DFT results

A surface Ru atom (bonded to 9 Ru, and to N of the adsorbate; 0.1 Å above the adsorbate-free surface's top heavy atom) beside reacted SiH2(NHtBu)2 (split into C8H21N2Si (on Ru) and H (on Ru)) on clean (0001) surface of ruthenium (coverage 0.63 per nm²) was studied in r2SCAN on r2SCAN+rVV10 geometries (remark: other products may be lower), where its Bader charge on Ru in the ground state equals 0.11 e and its final-state Bader charge of Ru, including the core-hole charge equals -0.18 e.
A surface Ru atom (bonded to H, 6 Al and 4 Ru, and to C of the adsorbate; level with the adsorbate-free surface's top heavy atom) beside reacted SiMe3(NHSiMe3) (split into C5H16NSi2 (on Ru) and CH3 (on Ru)) on bare RuAl(110) (coverage 1.00 per nm²) was studied in r2SCAN on r2SCAN+rVV10 geometries (remark: other products may be lower), where its Bader charge on Ru in the ground state equals -1.65 e and its final-state Bader charge of Ru, including the core-hole charge equals -1.52 e.